Simulation summary

- Pu2Cl8F in P-1: r2SCAN+rVV10 size of the spin moment per plutonium atom with spin-orbit interaction included 3.45 μB
- Ti6WCo5 in Immm: DFT (r2SCAN) size of the spin moment per titanium atom with spin-orbit interaction included 0.32 μB, size of the spin moment per cobalt atom with spin-orbit interaction included 1.31 μB, total spin magnetization with SOC 3.06 μB per formula unit
- Zr3CoNiIrAl3 in P-6: DFT (r2SCAN) size of the spin moment per cobalt atom with spin-orbit interaction included 0.95 μB, total spin magnetization with SOC 0.63 μB per formula unit
- RhPt2 in Immm: DFT (r2SCAN) size of the spin moment per rhodium atom with spin-orbit interaction included 0.96 μB, size of the spin moment per platinum atom with spin-orbit interaction included 0.37 μB, total spin magnetization with SOC 1.64 μB per formula unit
- layered double perovskite La2CuSnO6: DFT (r2SCAN) size of the spin moment per copper atom with spin-orbit interaction included 0.53 μB
- Sr2FeNpO6 in P21/c: r2SCAN+U size of the spin moment per iron atom with spin-orbit interaction included 3.38 μB, size of the spin moment per neptunium atom with spin-orbit interaction included 1.06 μB, total spin magnetization with SOC 4.94 μB per formula unit
- Sc2CoSb in P21/m: DFT (r2SCAN) size of the spin moment per cobalt atom with spin-orbit interaction included 1.25 μB
- LaFeHf2N4 in Cmcm: DFT (r2SCAN) size of the spin moment per iron atom with spin-orbit interaction included 2.16 μB
- HfFeZn2 in Cmcm: DFT (r2SCAN) size of the spin moment per hafnium atom with spin-orbit interaction included 0.25 μB, size of the spin moment per iron atom with spin-orbit interaction included 2.56 μB, total spin magnetization with SOC 1.98 μB per formula unit
- Cs4Ca3PuCl12 in Im-3m: r2SCAN+rVV10 size of the spin moment per plutonium atom with spin-orbit interaction included 5.20 μB, total spin magnetization with SOC 5.86 μB per formula unit
- Ni3Mn3Te2O16 in Cm: r2SCAN+U size of the spin moment per manganese atom with spin-orbit interaction included 2.61 μB, total spin magnetization with SOC 9.00 μB per formula unit
- MgAuF6 in C2/c: DFT (r2SCAN) size of the spin moment per gold atom with spin-orbit interaction included 0.41 μB
- Fr2KCdF6 in Fm-3m: DFT (r2SCAN) size of the spin moment per cadmium atom with spin-orbit interaction included 0.20 μB, total spin magnetization with SOC 1.00 μB per formula unit
- RbAm(NH2)3 in C2/c: DFT (r2SCAN) size of the spin moment per americium atom with spin-orbit interaction included 5.99 μB
- TlNpSe2Cl in P21/m: r2SCAN+rVV10 size of the spin moment per neptunium atom with spin-orbit interaction included 2.76 μB
- U2Mn2C3 in C2/m: DFT (r2SCAN) size of the spin moment per manganese atom with spin-orbit interaction included 1.78 μB
- KPu2Br8 in P-1: r2SCAN+U size of the spin moment per plutonium atom with spin-orbit interaction included 4.23 μB, total spin magnetization with SOC 8.72 μB per formula unit
- Fe2Ir6Zn in P4_2/mnm: DFT (r2SCAN) size of the spin moment per iron atom with spin-orbit interaction included 3.14 μB, total spin magnetization with SOC 6.37 μB per formula unit
- Na2UZr2Se6 in C2/m: r2SCAN+rVV10 size of the spin moment per uranium atom with spin-orbit interaction included 2.24 μB, size of the spin moment per zirconium atom with spin-orbit interaction included 0.27 μB
- Tl3Cu2Br2Cl5 in I4/mmm: r2SCAN+U+rVV10 size of the spin moment per copper atom with spin-orbit interaction included 0.40 μB
- Co2MnTe3 in P2_1/m: r2SCAN+rVV10 size of the spin moment per manganese atom with spin-orbit interaction included 3.89 μB
- K3Ac3US8 in R-3m: r2SCAN+rVV10 size of the spin moment per uranium atom with spin-orbit interaction included 1.79 μB
- RbLiNpCl5 in C2/c: r2SCAN+rVV10 size of the spin moment per neptunium atom with spin-orbit interaction included 3.55 μB
- Zr5TaZn4 in P4/mmm: DFT (r2SCAN) size of the spin moment per tantalum atom with spin-orbit interaction included 0.34 μB